| Compound | Space group | System | Theory | Remark | E_surf [J/m²] |
|---|---|---|---|---|---|
| TiPt₂Cu | P4/mmm, tetragonal | (1 1 0) surface, 9.1 Å thick film | LDA | doubtful: it includes the strain energy of another functional's geometry | 1.72 |
| Ir3RhCo4 | R3m | (11-20) surface, 4.0 Å film | r²SCAN | doubtful | 2.62 |
| Au₅In | P2/m, monoclinic | (1 1 0) surface, 11.4 Å thick film | vdW-DF3-opt1 | doubtful: it includes the strain energy of another functional's geometry | 0.89 |
| In2GaAl2As5 | C2 | (100) surface, 18.5 Å film | LDA | doubtful: it includes the strain energy of another functional's geometry | 1.06 |
| Ag₄Sn₂Se₅ | R3̄m, rhombohedral | (101̄1) surface, 3.6 Å thick film | HISS | doubtful: it includes the strain energy of another functional's geometry | 0.26 |
| RhAuIn₄ | P4/mmm, tetragonal | (1 0 1) surface, 11.1 Å thick film | BEEF-vdW | doubtful: it includes the strain energy of another functional's geometry | 0.67 |
| Mg₃RhPt₂In₃ | P6̄2m, hexagonal | (101̄0) surface, 20.0 Å thick film | HSE12 | doubtful: it includes the strain energy of another functional's geometry | 1.17 |
| Zr₂Ni₂GaSb | I4̄2d, tetragonal | (1 1 0) surface, 10.5 Å thick film | r2SCAN+rVV10 | - | 2.19 |
| AlSiO₃ | P3̄1m, trigonal | (101̄0) surface, 8.2 Å thick film | SevenNet-l3i5 (machine-learned potential) | - | 1.22 |
| CaRhSb2 | P4/nmm | (100) surface, 10.8 Å film | GGA-PBEsol | - | 0.83 |
| Hg₂ZnSeTe₂ | Cm, monoclinic | (0 1 0) surface, 4.4 Å thick film | GGA-PBEsol | - | 0.18 |
| ordered Cd₀.₅Zn₀.₅S | P4̄m2, tetragonal | (1 0 0) surface, 5.9 Å thick film | Stillinger-Weber (force field) | - | 1.03 |